Q: What does r2SCAN+rVV10 give for a Ti dopant on a Bi site (Ti_Bi) in BiSbTe3 in P2/m, no. 10 (ordered phase of the alloy)?
A: The r_min(Ti–Te), charge state q = +1 is 2.82 Å, the Ti dopant offset from the lattice site at q = +1 is 0.26 Å, the r_min(Ti–Te), charge state q = 0 is 2.84 Å and the Ti dopant offset from the lattice site at q = 0 is 0.22 Å.

Q: What does HSE06 hybrid DFT give for a Ti dopant on a Cd site (Ti_Cd) in Mg3CdTe4 in P-43m, no. 215 (ordered phase of the alloy)?
A: The r_min(Ti–Te), charge state q = +2 is 2.62 Å, the Ti dopant offset from the lattice site at q = +2 is 0.01 Å, the r_min(Ti–Te), charge state q = +1 is 2.72 Å and the Ti dopant offset from the lattice site at q = +1 is 0.01 Å.